Simulation summary

SnSi3O8 (C2) was studied in HSE06, where its average distance from the O site to its 2 nearest neighbors equals 1.692 Å. O2Si (P2_1/c, #14) was studied in r2SCAN, where its average distance from the O site to its 2 nearest neighbors equals 1.689 Å.